orthorhombic NbWSe4 in Pmmn, No. 59, nanosheet, 2 layers by PBE+D3(BJ) => WF 5.39 eV
monoclinic Ge3Si2C in Cm, No. 8, neutral germanium antisite on the silicon site (next to 2 C), 36-atom cell by MS2 => electronic DOS in a window of about ±0.4 eV centered on the Fermi energy 0.077 states/eV per atom
tetragonal iron thioindate (FeIn2S4) in I4_1/amd, No. 141 by PBEsol => lattice parameter a 7.423 angstrom, cell parameter along the c axis 10.50 angstrom
rock-salt ScN in Fm-3m, (001) surface, 13.5 Å film by PBE => surface energy per unit area 1.18 J/m^2